{"formula": "a-Si:H with 10 at.% H (H₁₂Si₁₀₈ model)", "case": "reaction Si-Si + CH3OH → Si-OCH3 + H-Si of one molecule with one Si-Si bond, at one 2.47 Å bond picked for a low transition state, with the attacked Si bonded to 4 Si, and the leaving Si to 4 Si at angles of 102°, 104° and 135° to the bond", "xc": "rev-vdW-DF2 on r²SCAN+rVV10 geometries", "remark": "barely checked against measurements; a learned potential made the glass; other bonds change too; probably about 0.2 eV too low, to judge by coupled cluster on molecules; the highest of 3 saddles; includes the molecule's move from another atom, where it may react more easily", "energy barrier relative to the most stable pre-reaction complex at the bond [eV]": 0.85}
{"formula": "alpha-alumina", "case": "platinum incorporated on the aluminum sublattice, net spin 0 μB at charge +1 and 1 μB at charge 0", "xc": "DD-r²SCAN", "E(+/0) - E_VBM [eV]": 4.93, "E_CBM - E(+/0) [eV]": 5.22}
{"formula": "molybdenum mononitride", "sg": "Pnma", "case": "niobium incorporated on the molybdenum sublattice, rich limits set by the pure elements or spontaneous vacancies, ignoring other compounds", "xc": "optB86b-vdW on r²SCAN geometries", "remark": "not checked against measurements; the perfect host can distort, which makes this less sure", "Nb impurity formation energy in the Mo-rich limit, referenced to bulk Nb [eV]": -1.17, "Nb impurity formation energy in the N-rich limit, referenced to bulk Nb [eV]": -2.25}
{"formula": "amorphous In-Ga-Zn-O (In:Ga:Zn = 1:3:2)", "case": "O atom (bonded to 1 Ga and 2 Zn; 2.66 Å from the defect) at an O vacancy holding one H (charge +1; as H on metal; the missing O was bonded to 2 Ga and 2 Zn; nearest metals Zn at 1.7 Å, Ga at 1.9 Å, Ga at 2.3 Å, Zn at 2.4 Å and Ga at 3.4 Å)", "xc": "r2SCAN", "remark": "such values missed their lab check; a learned potential made the glass", "¹⁷O NMR quadrupolar coupling parameter C_Q [MHz]": -3.46, "electric field gradient asymmetry parameter": 0.85}
{"formula": "amorphous In-Ga oxide (In:Ga = 1:5)", "case": "O atom (bonded to 3 Ga at 1.85 to 2.03 Å), defect-free, quenched sample 3", "xc": "LAK on r²SCAN geometries", "remark": "such values missed their lab check; a learned potential made the glass", "¹⁷O NMR quadrupolar coupling parameter C_Q [MHz]": 4.84}
{"formula": "8-formula-unit BaTiO₃ perovskite supercell with 2 Bi substituted for Ba and 2 Sc for Ti", "case": "one quasi-random cell, stress-free, space group Cm", "xc": "r²SCAN+rVV10", "remark": "not checked against measurements", "mean bond distance around Sc [Å]": 2.090, "shortest bond distance involving scandium [Å]": 2.019, "ECoN(Sc)": 5.9, "greatest distance of any Sc atom from its ideal site [Å]": 0.15, "greatest distance of any O atom from its ideal site [Å]": 0.15}
{"formula": "the gas-phase dissociation Mg(NHMe)(NEtMe) → Mg(NEtMe) + NHMe", "xc": "ωB97M-V//ωB97X-D3(BJ)", "remark": "not checked against measurements", "bond dissociation energy at 0 K [eV]": 3.26}
{"formula": "reaction of adsorbed Ta(CH₃O)(NH₂) with adsorbed H to form adsorbed Ta(NH₂) and CH₃OH on the N-terminated (10-11) surface of ε-TaN", "xc": "rev-vdW-DF2", "remark": "this method missed its lab check; the saddle is only one stage's, and another may be higher; DFT didn't follow the whole path", "E_TS − E_IS, with the reactants adsorbed separately as the initial state [eV]": 3.00}
{"formula": "ordered In₀.₅Al₀.₅P", "sg": "P-4m2", "case": "interstitial hydrogen, with the pure elements as reservoirs", "xc": "rev-vdW-DF2 with HSE06 band edges", "remark": "a lower state may be missing; not checked against measurements", "energy of defect formation with the Fermi level at the gap centre [eV]": 1.32, "defect charge state q (E_F at midgap) [e]": 1}
{"formula": "ordered AlSb₀.₇₅As₀.₂₅", "sg": "P-43m", "case": "selenium incorporated on the arsenic sublattice, an ordered alloy", "xc": "DD-RSH-CAM + a hydrogenic model with r²SCAN's band mass", "remark": "spin-orbit coupling matters here, and is left out; this method missed its lab check", "E(+/0) - E_VBM [eV]": 1.45, "E_CBM - E(+/0) [eV]": 0.02}
{"formula": "wurtzite zinc oxide", "sg": "P6₃mc", "case": "silver-lithium pair (Ag_Zn–Liᵢ), charge +1, spin 1/2, about Cs symmetry, nucleus: O with 3 Zn at 1.96 to 2.03 Å and 1 Ag at 2.04 Å, 2.04 Å from the atom with the most spin", "xc": "DD-PBE0 on HSE06 geometries", "¹⁷O isotropic hyperfine coupling constant [MHz]": -19.7, "¹⁷O anisotropic hfi parameter (A∥ − a)/2 [MHz]": -27.6, "¹⁷O quadrupole coupling constant [MHz]": -2.25, "net spin within the atom's Voronoi cell [electrons]": 0.162}
{"formula": "zinc-blende CdTe", "sg": "F-43m", "case": "interstitial Ti", "xc": "r²SCAN+rVV10", "net atomic charge of Ti from Bader analysis, defect charge state +3 [e]": 1.41, "net atomic charge of Ti from Bader analysis, defect charge state +2 [e]": 1.26, "net atomic charge of Ti from Bader analysis, defect charge state +1 [e]": 1.00}
{"formula": "AlI₃ on Al/Rh-terminated RhAl(110) in the presence of preadsorbed rhodium (15.8 × 10¹⁴ atoms/cm²)", "case": "1.01 nm² cell", "xc": "r²SCAN+rVV10//rev-vdW-DF2", "remark": "the same calculation in rev-vdW-DF2 missed its lab check on clean surfaces; the surface itself rearranges; a bond is so stretched that an adsorbate may be little more than its pieces; an adsorbed state may be short-lived; it may split as it lands; a ligand has nearly left the adsorbed molecule", "binding energy to the surface (negative if bound) [eV]": -5.59}
{"formula": "H_O in a-SnZnO (Sn:Zn = 1:2)", "case": "Fermi level at the conduction band minimum, against ½O2 and ½H2", "xc": "r2SCAN", "remark": "a learned potential made the glass; not checked against measurements; some of its traps are shallow in r2SCAN, and may ionise in a larger cell", "std. dev. of formation energy over sites, q = -1 [eV]": 0.50}
{"formula": "Si3Ge (P-4m2) with O on 2.08% of the Si sites (7.5×10²⁰ cm⁻³)", "case": "ordered alloy, periodic array of neutral dopants, site beside 2 Si and 2 Ge, at the undoped r2SCAN lattice, site symmetry mm2, no spin-orbit coupling", "xc": "HSE06 on r²SCAN geometries", "remark": "not checked against measurements", "conduction valley energy at k = 0.33·Z (from Γ) relative to the CBM in the undoped host [eV]": 0.179}
{"formula": "c-boron nitride", "case": "beryllium-beryllium pair (Be_B–Be_B), charge -1, spin 1/2, about C2v symmetry, nucleus: N with 4 B at 1.55 to 1.57 Å, 2.47 Å from the atom with the most spin, mean of 4 alike", "xc": "PBEsol on HSE06 geometries", "¹⁴N isotropic hyperfine coupling constant [MHz]": 1.27, "¹⁴N anisotropic hyperfine constant b (A∥ = a + 2b) [MHz]": 1.64, "e²Qq/h (¹⁴N) [MHz]": 0.22, "net spin within the atom's Voronoi cell [electrons]": 0.025}
{"formula": "rhombohedral yttrium oxyfluoride", "case": "bromine incorporated on the fluorine sublattice", "xc": "r2SCAN", "net atomic charge of Br from Bader analysis, defect charge state +2 [e]": 0.20, "net atomic charge of Br from Bader analysis, defect charge state 0 [e]": -0.67}
{"formula": "F-43m AlSb host with carbon incorporated at 1.56% of the antimony lattice positions (2.7×10²⁰ cm⁻³)", "case": "periodic array of neutral dopants, at the undoped r2SCAN+rVV10 lattice, site symmetry -43m", "xc": "r2SCAN", "remark": "not checked against measurements", "average C nearest-neighbor distance [Å]": 2.046, "displacement Δr of C relative to the host lattice site [Å]": 0.00, "mean NN distance d_NN of the replaced atom (undoped host) [Å]": 2.667}
{"formula": "the reaction MoO2I2* → MoOI2* + O* on Mo(321) precovered with 5.4 Si per nm²", "case": "1.11 nm² cell", "xc": "rev-vdW-DF2", "remark": "this method missed its lab check on clean surfaces' barriers; it may split as it lands", "activation barrier relative to the adsorbed reactant [eV]": 0.34}
{"formula": "2H polytype of WSe₂ (P63/mmc) with chlorine replacing 6.25% of the selenium (2.0×10²¹ dopant atoms per cm³)", "case": "bulk layered crystal, periodic array of neutral dopants, at the undoped r2SCAN+rVV10 lattice, no spin-orbit coupling", "xc": "HSE06 on r²SCAN+rVV10 geometries", "remark": "not checked against measurements", "energy of the conduction valley at 0.25 of the way from K to H relative to the band edge in the undoped host [eV]": 0.259, "doping-induced change in the energy of the conduction valley at 0.25 of the way along K→H relative to the CBM [eV]": 0.297, "energy separation of the K valence valley below the VBM in the pristine host [eV]": 0.192, "doping-induced change in the energy separation between the valence band maximum and the valence valley at K [eV]": -0.043}
{"formula": "MgO", "sg": "Fm-3m", "case": "N on O's site next to Na on Mg's site, charge +3, spin 1/2, about C1 symmetry, nucleus: Mg with 5 O at 1.87 to 2.47 Å and 1 N at 1.96 Å, 1.96 Å from the atom with the most spin", "xc": "HSE06", "remark": "the isotropic part lacks core polarization", "isotropic part of the ²⁵Mg hyperfine tensor [MHz]": -6.74, "anisotropic ²⁵Mg hyperfine coupling constant b (A∥ = a + 2b) [MHz]": -1.58}
{"formula": "In-Ga-O in the amorphous phase (In:Ga at. ratio 1:2)", "case": "Ga atom (neighbours O at 1.86, 1.88 and 1.94 Å; H at 1.54 Å; nearest metal Ga at 3.12 Å; 1.54 Å from the defect) at interstitial H (charge -1; as H on metal; nearest metals Ga at 1.5 Å, Ga at 2.5 Å, Ga at 3.0 Å, Ga at 3.1 Å and Ga at 3.3 Å)", "xc": "r2SCAN", "remark": "such values missed their lab check; a learned potential made the glass; usually not the lowest form at this charge", "C_Q(⁷¹Ga) [MHz]": -32.3, "electric field gradient asymmetry parameter": 0.82}
{"formula": "wurtzite Zn₀.₆₇Mg₀.₃₃O:Sc with 8.33% cation-site substitution and 4.17% of cation sites vacant for charge compensation", "case": "stress-free, one quasi-random Zn26Mg16Sc4O48 cell, single domain", "xc": "r²SCAN+rVV10", "remark": "this method missed its lab check; uncertain, as one strain is very soft", "d31 piezoelectric coefficient [pm/V]": -37.6, "d15 piezoelectric coefficient [pm/V]": -7.4}
{"formula": "amorphous In-Zn oxide (In:Zn = 5:1)", "case": "In atom (bonded to 6 O; 3.92 Å from the defect) at an O vacancy (charge 0; the missing O was bonded to 3 In; nearest metals In at 1.7 Å, In at 1.8 Å, In at 2.1 Å, In at 3.5 Å and In at 3.8 Å)", "xc": "HSE06 on r²SCAN geometries", "remark": "such values missed their lab check, which had only other elements; a learned potential made the glass; it may ionize in a larger cell", "¹¹⁵In C_Q [MHz]": 195}